rev-vdW-DF2 gives Mo(OH)Cl₄* on Si-terminated Mo₃Si(110) (remark: this method missed its lab check) an E_f (vs. Mo(s), HCl(g), H₂O(g), H₂(g)) of -4.38 eV.
rev-vdW-DF2 predicts that C₂H₅* on Mo(321) (remark: this method missed its lab check) has a ΔE_form (ref. CH₄(g) and H₂(g)) of 0.19 eV.
DD-PBE0 predicts that F on O's site in amorphous In-Ga-Zn oxide (In:Ga:Zn = 2:2:1) (at an O site originally bonded to Ga at 1.83 Å, Ga at 1.87 Å, In at 2.19 Å, Fermi level at the conduction band minimum, against ½F2 and ½O2) (remark: a learned potential made the glass; not checked against measurements; one site in one model) has a formation energy in charge state +1 of -0.21 eV and a formation energy in charge state -1 of 0.19 eV.
optB88-vdW//rev-vdW-DF2 predicts that the cyclo-CCCH(O)CHCHCH adsorption structure on Ir(211) (remark: the same calculation in rev-vdW-DF2 missed its lab check) has a ΔEf (vs. H₂O(g), CH₄(g), H₂(g)) of 6.15 eV.
rev-vdW-DF2 predicts that CH₂CHC adsorbed on the Si-terminated (112) surface of tetragonal MoSi₂ (remark: this method missed its lab check) has a ΔE_form (ref. CH₄(g) and H₂(g)) of 2.56 eV.
r2SCAN+rVV10//rev-vdW-DF2 predicts that CCHCHC(O)CHC* on Ru(101̄5) (remark: the same calculation in rev-vdW-DF2 missed its lab check) has a ΔEf (vs. CH₄(g), H₂O(g), H₂(g)) of 6.06 eV.
rev-vdW-DF2 predicts that chain-C6 adsorbed on Al/Sc-terminated Al3Sc(111) (chain-C6: a chain of bare carbon atoms) (remark: this method missed its lab check) has a ΔE_form (ref. CH₄(g) and H₂(g)) of 10.13 eV.
r2SCAN+rVV10//rev-vdW-DF2 gives B_ad on W(110) (remark: the same calculation in rev-vdW-DF2 missed its lab check) a ΔE_form (ref. BH₃(g) and H₂(g)) of -1.39 eV.
optB88-vdW//rev-vdW-DF2 predicts that CHCCH_ad on the mixed Ni–Si termination of NiSi(111) already covered by Si adatoms at an areal density of 10.4 nm⁻² (surface cell area 1.16 nm²) (remark: the same calculation in rev-vdW-DF2 missed its lab check on clean surfaces; the surface itself rearranges) has a ΔE_form (ref. CH₄(g) and H₂(g)) of 3.24 eV and a change in adsorbate binding energy from the clean surface (positive = weakened, negative = strengthened) of -0.05 eV.
optB88-vdW//rev-vdW-DF2 predicts that cyclo[C(CHC)CHCHCHCH] adsorbed on Rh(111) precovered with 4.0 CO per nm² (1.01 nm² cell) (remark: the same calculation in rev-vdW-DF2 missed its lab check on clean surfaces) has a ΔE_form (ref. CH₄(g) and H₂(g)) of 6.00 eV and a change in adsorbate binding energy from the clean surface (positive = weakened, negative = strengthened) of -0.22 eV.
DD-PBE0 gives amorphous Ga₂O₃ with one O atom replaced by Cl (O site, originally CN = 3 with r(O–Ga) = 1.81, 1.87, 1.92 Å, EC − EF = 0, w.r.t. ½Cl₂ and ½O₂) (remark: a learned potential made the glass; not checked against measurements; one site in one model) a formation energy in charge state +1 of 5.33 eV and a formation energy in charge state -1 of 4.22 eV.
RPBE//rev-vdW-DF2 gives AlHCl* on Al-terminated Al₃Ti(110) (remark: the same calculation in rev-vdW-DF2 missed its lab check) a ΔE_form with Al(s) and HCl(g) as reference states of -1.54 eV.
r2SCAN predicts that an interstitial O2 molecule in amorphous InGaZnO4 (cooled at 3 K/ps) (mean over sites beside voids, Fermi level at the conduction band minimum, against O2 gas) (remark: a learned potential made the glass; not checked against measurements, and a related check on crystals missed; without dispersion) has a formation energy in charge state 0 of 0.69 eV, a formation energy in charge state -1 of 0.26 eV and a formation energy in charge state -2 of 0.03 eV.
optB88-vdW//rev-vdW-DF2 gives BHN(C(CH3)(NCH(CH3)2))(CH(CH3)2) adsorbed on Cu(111) (remark: the same calculation in rev-vdW-DF2 missed its lab check) a formation energy ΔEf with respect to gaseous BH₃, NH₃, CH₄ and H₂ of 4.58 eV.
r2SCAN gives nitrogen substituting for oxygen in amorphous indium zinc oxide with In:Zn = 1:5 (O site whose first shell was Zn (1.90, 1.91, 1.92 Å) and In (2.30 Å), electron chemical potential at the CBM, atomic chemical potentials set by ½N₂ and ½O₂) (remark: a learned potential made the glass; not checked against measurements, and a related check on crystals missed; a single hole may be bound too weakly; one site in one model; may include the glass's own relaxation) a formation energy in charge state 0 of 4.52 eV.
r2SCAN gives near-interfacial oxygen vacancy in the Al₂O₃/Si(001) system (1.4 Å into the amorphous Al2O3 from interface 1, the upper (001) face of Si against Al2O3, at a site bonded to 2 Al + 1 Si, Fermi level at the VBM of Si, against O2 molecules) (remark: one site in one model; a nearby site is lower; a lower state of another sort isn't counted; not checked against measurements) a defect formation energy in charge state 0 of 5.71 eV.
HSE06 (relaxed in HSE06) gives amorphous indium gallium oxide (In:Ga = 1:1 in atomic ratio) with interstitial fluorine (fluoride site at q = -1, bond lengths F–Ga 1.97 Å and F–In 2.24 Å, EF at the CBM, referenced to ½F₂) (remark: a learned potential made the glass; not checked against measurements; one site in one model) a formation energy in charge state -1 of -3.16 eV.
rev-vdW-DF2 predicts that the CH₃CH adsorbate on the Co/Si-terminated CoSi₂(110) facet (remark: this method missed its lab check) has a ΔE_form (ref. CH₄(g) and H₂(g)) of 0.97 eV.
r2SCAN predicts that self-trapped holes (a peroxide at charge +2) in amorphous In-Ga-Zn oxide (In:Ga:Zn = 4:2:3) (mean over sites at the top of the valence band, Fermi level at the conduction band minimum, against the perfect film) (remark: a learned potential made the glass; not checked against measurements, and a related check on crystals missed) has a formation energy in charge state +2 of 2.51 eV.
HISS gives interstitial O in a non-crystalline In-Ga-Zn mixed oxide (In:Ga:Zn = 5:1:6 by moles of metal) (at a site where it rests at charge 0 as a peroxide ion, with O bonded to In at 2.20 Å, In at 2.28 Å, In at 2.55 Å, and O bonded to In at 2.23 Å, In at 2.28 Å, Zn at 2.40 Å, Fermi level at the conduction band minimum, against ½O2) (remark: a learned potential made the glass; not checked against measurements, and a related check on crystals missed; a single hole may be bound too weakly; one site in one model) a formation energy in charge state -1 of 0.40 eV.
HSE06 gives near-interface V_O in a Hf₀.₅Zr₀.₅O₂/SiO₂/Si(001) heterostructure (3.7 Å into the amorphous Hf0.5Zr0.5O2 from interface 3, the second interface of SiO2 with Hf0.5Zr0.5O2, at a site bonded to 2 Hf + 1 Zr, Fermi level at the VBM of Si, against O2 molecules) (remark: one site in one model; not converged with the cell's size; not checked against measurements) a defect formation energy in charge state +1 of 5.68 eV.
rev-vdW-DF2 gives AlH* on Al-terminated Al₃Ta(110) (remark: this method missed its lab check) a ΔE_form with Al(s) and H₂(g) as reference states of 0.42 eV.
r2SCAN+rVV10//rev-vdW-DF2 gives SiBr₃ adsorbed on the Si-terminated C54 TiSi₂(111) surface (remark: the same calculation in rev-vdW-DF2 missed its lab check) a ΔEf (vs. HBr(g), SiH₄(g), H₂(g)) of -3.36 eV.
HSE06 predicts that N on O's site in amorphous In-Zn oxide (In:Zn = 1:1) (at an O site originally bonded to Zn at 1.97 Å, In at 2.17 Å, In at 2.17 Å, In at 2.22 Å, Fermi level at the conduction band minimum, against ½N2 and ½O2) (remark: a learned potential made the glass; not checked against measurements, and a related check on crystals missed; one site in one model) has a formation energy in charge state +1 of 5.44 eV and a formation energy in charge state -1 of 4.43 eV.
optB88-vdW//rev-vdW-DF2 predicts that the MoO(OH)Br₂ adsorbate on the mixed molybdenum/nitrogen termination of beta-Mo₂N(001) (remark: the same calculation in rev-vdW-DF2 missed its lab check) has an E_f (vs. Mo(s), HBr(g), H₂O(g), H₂(g)) of -6.15 eV.
r2SCAN+rVV10//rev-vdW-DF2 gives SiClOC(CH3)(CHC(CH3)(O)) adsorbed on Ru/Si-terminated CsCl-type RuSi(110) (remark: the same calculation in rev-vdW-DF2 missed its lab check) a formation energy relative to CH₄(g), H₂O(g), SiH₄(g), HCl(g) and H₂(g) of 3.03 eV.
DD-PBE0 gives F_O in amorphous In-Ga-Zn-O (In:Ga:Zn = 3:1:1) (O site, originally CN = 3 with r(O–In) = 2.03, 2.06, 2.09 Å, EC − EF = 0, w.r.t. ½F₂ and ½O₂) (remark: a learned potential made the glass; not checked against measurements; one site in one model) a formation energy in charge state +1 of -1.28 eV.
optB88-vdW//rev-vdW-DF2 gives CCC adsorbed on Ni(111) (remark: the same calculation in rev-vdW-DF2 missed its lab check) a ΔE_form (ref. CH₄(g) and H₂(g)) of 5.34 eV.
HSE06 predicts that interstitial O in a non-crystalline In-Ga-Zn mixed oxide (In:Ga:Zn = 4:1:1 by moles of metal) (at a site where it rests at charge 0 as a peroxide ion, with O bonded to In at 2.12 Å, Ga at 2.18 Å, and O bonded to Zn at 1.97 Å, In at 2.12 Å, Fermi level at the conduction band minimum, against ½O2) (remark: a learned potential made the glass; not checked against measurements, and a related check on crystals missed; a single hole may be bound too weakly; one site in one model; includes a lasting rearrangement of the glass; a lower form of another sort isn't counted) has a formation energy in charge state -1 of 0.25 eV.
DD-PBE0 predicts that N on O's site in amorphous In-Ga-Zn oxide (In:Ga:Zn = 1:2:1) (at an O site originally bonded to Zn at 1.87 Å, Zn at 1.91 Å, In at 1.99 Å, Fermi level at the conduction band minimum, against ½N2 and ½O2) (remark: a learned potential made the glass; not checked against measurements, and a related check on crystals missed; one site in one model) has a formation energy in charge state -1 of 3.10 eV.
HSE06 (relaxed in HSE06) predicts that fluorine substituting for oxygen in amorphous indium zinc oxide with In:Zn = 2:1 (averaged over sites, EF = CBM, ½F₂ and ½O₂ references) (remark: a learned potential made the glass; not checked against measurements; only 8 of 16 sites gave a value; the sites that gave a value needn't be typical; some sites trap no further electrons; some of its traps are shallow in r2SCAN, and may ionise in a larger cell) has a formation energy in charge state -1 of 0.62 eV.
rev-vdW-DF2 predicts that cyclic CH(SiI₂)CHCHCHCH adsorbed on Si-terminated NiSi₂(111) (remark: this method missed its lab check) has a formation energy ΔEf with respect to gaseous HI, SiH₄, CH₄ and H₂ of 2.52 eV.